A C atom (in CO; bonded to O, and to 3 W of the surface) of reacted COS (split into CO (on W) and S (on W)) on clean W(110) surface (adsorption density 0.88 nm⁻²) was studied in r²SCAN+rVV10 (remark: other products may be lower), where its interatomic distance between bonded C and O atoms equals 1.28 angstrom, its shortest C(adsorbate)–W(surface) bond length equals 1.96 angstrom, its length of the longest bond from carbon to surface tungsten equals 2.34 angstrom and its vertical distance above the highest heavy atom of the adsorbate-free surface equals 1.4 angstrom.

Within r²SCAN+rVV10, a C atom (bonded to O and 2 C, and to O of the surface) of intact adsorbed acetylacetone (enol) on bare (0001)-oriented slab of hexagonal La2O3 (adsorption density 0.83 nm⁻²) (remark: at best metastable, as a reacted form is lower) is found to have an interatomic distance between bonded C and O atoms of 1.43 angstrom, a smallest bond length d(C–C) of 1.51 angstrom, a max. C-C bond distance of 1.52 angstrom, a carbon–oxygen bond distance to the surface of 1.43 angstrom and a vertical distance above the highest heavy atom of the adsorbate-free surface of 1.7 angstrom.

A C atom (bonded to O and Ru, and to 3 Mo of the surface; one of 2 alike) of intact adsorbed tricarbonyl(1,3-cyclohexadiene)ruthenium on Mo(110) surface with a 1/2 ML (2×1) oxygen overlayer in threefold sites (adsorption density 0.89 nm⁻²) was studied in r²SCAN+rVV10 (remark: a bond of the surface opens), where its interatomic distance between bonded C and O atoms equals 1.33 angstrom, its interatomic distance between bonded C and Ru atoms equals 1.97 angstrom, its shortest C(adsorbate)–Mo(surface) bond length equals 2.13 angstrom, its length of the longest bond from carbon to surface molybdenum equals 2.46 angstrom and its vertical distance above the highest heavy atom of the adsorbate-free surface equals 0.3 angstrom.

Within r²SCAN, a nearest-neighbor C(O)–Zn(Ga) pair in beta-gallium oxide (C1-symmetric configuration at the O (CN 3) and Ga (CN 4) positions, charge 0) is found to have a C–O bond length at the defect of 1.482 angstrom and a total spin magnetic moment of 1 Bohr magnetons.

A C atom (bonded to O and 2 C, and to Ge of the surface) of intact adsorbed hexafluoroacetylacetone (enol) on bare Ge(100) in the p(2×2) buckled-dimer reconstruction (adsorption density 0.78 nm⁻²) was studied in r²SCAN+rVV10, where its interatomic distance between bonded C and O atoms equals 1.42 angstrom, its smallest bond length d(C–C) equals 1.49 angstrom, its max. C-C bond distance equals 1.52 angstrom, its carbon–germanium bond distance to the surface equals 2.06 angstrom and its vertical distance above the highest heavy atom of the adsorbate-free surface equals 1.5 angstrom.

Within r²SCAN+rVV10, a C atom (in CO; bonded to O, and to 3 Al of the surface) of the adsorbed product of the step Co(C5H5)(CO)* → Co(C5H5)* + CO* (earlier: CoCp(CO)2 dissociates at its bond to CO) on clean Al(111) surface (adsorption density 0.91 nm⁻²) (remark: the product may have lower forms) is found to have an interatomic distance between bonded C and O atoms of 1.21 angstrom, a shortest C(adsorbate)–Al(surface) bond length of 2.10 angstrom, a length of the longest bond from carbon to surface aluminum of 2.30 angstrom and a vertical distance above the highest heavy atom of the adsorbate-free surface of 1.4 angstrom.

Within r²SCAN+rVV10, a C atom (bonded to O and 2 C; one of 2 alike) of intact adsorbed hexafluoroacetylacetone (enol) on amorphous Al2O3 with 7.2 F per nm² (coverage 0.90 per nm²) (remark: one small patch, and a learned potential made the glass; the surface is metastable, as it has a lower form) is found to have an interatomic distance between bonded C and O atoms of 1.26 angstrom, a smallest bond length d(C–C) of 1.39 angstrom, a max. C-C bond distance of 1.54 angstrom and a vertical distance above the highest heavy atom of the adsorbate-free surface of 1.1 angstrom.

A C atom (bonded to O and Mo, and to 2 Pd of the surface) of intact adsorbed Mo(CO)6 on clean Pd(111) surface (adsorption density 0.95 nm⁻²) was studied in r²SCAN+rVV10 (remark: at best metastable, as a reacted form is lower), where its interatomic distance between bonded C and O atoms equals 1.20 angstrom, its interatomic distance between bonded C and Mo atoms equals 2.38 angstrom, its shortest C(adsorbate)–Pd(surface) bond length equals 2.03 angstrom, its length of the longest bond from carbon to surface palladium equals 2.07 angstrom and its vertical distance above the highest heavy atom of the adsorbate-free surface equals 1.6 angstrom.

Within r²SCAN+rVV10, a C atom (bonded to O and 2 C) of intact adsorbed acetylacetone (enol) on clean GaN(10-10) surface (adsorption density 1.01 nm⁻²) (remark: at best metastable, as a reacted form is lower) is found to have an interatomic distance between bonded C and O atoms of 1.28 angstrom, a smallest bond length d(C–C) of 1.42 angstrom, a max. C-C bond distance of 1.50 angstrom and a vertical distance above the highest heavy atom of the adsorbate-free surface of 2.2 angstrom.

A C atom (bonded to O and Cr, and to 3 Ru of the surface; one of 3 alike) of intact adsorbed Cr(CO)6 on Ru(0001)-(2×2) with 0.25 ML of O in hcp sites (adsorption density 0.99 nm⁻²) was studied in r²SCAN+rVV10 (remark: at best metastable, as a reacted form is lower), where its interatomic distance between bonded C and O atoms equals 1.24 angstrom, its interatomic distance between bonded C and Cr atoms equals 1.97 angstrom, its shortest C(adsorbate)–Ru(surface) bond length equals 2.19 angstrom, its length of the longest bond from carbon to surface ruthenium equals 2.21 angstrom and its vertical distance above the highest heavy atom of the adsorbate-free surface equals 0.5 angstrom.